the aqueous cleavage of the Hf-O bond of Hf(OH)3-OAl(OH)2(H2O) (a cluster model of doped or mixed HfO2) by acid hydrolysis with H3O⁺ (3 more waters included explicitly, 1 mol dm⁻³ etchant, proceeds by hydrolysis) was studied in PBE0-D3(BJ)/SMD//B3LYP-D4 (remark: this method missed its lab check; the metal has fewer neighbors than in many solids, so may react far more easily than its film; the metal may hold too few waters; ωB97M-V's barriers on metals are below measured ones; forms with a further bridge, which can be much lower, were left out), where its Gibbs free energy of activation ΔG‡ at 25 °C for the greatest climb from the reactants or any previously reached minimum equals 48.9 kJ mol⁻¹ and its log10 of the per-bond transition state theory rate in s⁻¹ at 25 °C in 1 M etchant equals 4.2.